Calculated properties

Compound & Case & Method & Remark & Result \\
\hline
low-cristobalite SiO$_2$(101) (single-silanol coverage: 4.9 nm⁻²) & band of the Mo-Cl stretch of Cl bonded to Mo (one mode per cell) at the reacting site after the step O-MoCl4* + AlMe3 → O-MoMeCl3* + AlMe2Cl (earlier: MoCl5 binds at O-H and loses Cl as HCl), cell area 1.6 nm² & rev-vdW-DF2 & the product may have lower forms & average length of the stretching bonds 2.272 angstrom \\
hydroxylated alpha-Al$_2$O$_3$ (0001) carrying 15.3 × 10¹⁴ bridging OH/cm² & band of the O-H stretch of hydrogen-bonded OH bonded to two Al (the higher in wavenumber of 2 such; one mode per cell) at the reacting site before the step O-SiMe3* + ZnEt2 → O-ZnEt* + SiMe3Et (earlier: SiMe3(NMe2) binds at O-H and loses NMe2 as HNMe2), cell area 1.4 nm² & rev-vdW-DF2 & - & average length of the stretching bonds 0.967 angstrom \\
hydroxylated monoclinic HfO2(-111), with 2.3 terminal OH and 2.3 bridging OH per nm² & band of the O-H stretch of hydrogen-bonded OH bonded to two Hf (2 modes per cell) at the reacting site before the step O-H* + Si2Cl6 → O-Si(SiCl3)Cl2* + HCl (SiCl3 = trichlorosilyl), 1.3 nm² cell & r2SCAN+rVV10 & - & average length of the stretching bonds 0.997 angstrom; interatomic force constant along the bond axis, from the Cartesian Hessian 34.0 eV/Å²; H···O hydrogen-bond length 1.73 angstrom \\
(0001) face of beta-Si$_3$N$_4$ carrying 6.0 NH$_2$ sites and 6.0 NH sites per nm² & band of the N-H stretch of hydrogen-bonded NH2 bonded to Hf and Si (the higher in wavenumber of 2 such; one mode per cell) at the reacting site before the step N-H* + N-Hf(NH2)3* → (N)2Hf(NH2)2* + NH3 (earlier: HfCl4 binds at N-H and loses Cl as HCl, then NH3 replaces the grafted group's Cl with NH2, releasing HCl (three times)), cell area 1.5 nm² & rev-vdW-DF2 & - & average length of the stretching bonds 1.033 angstrom \\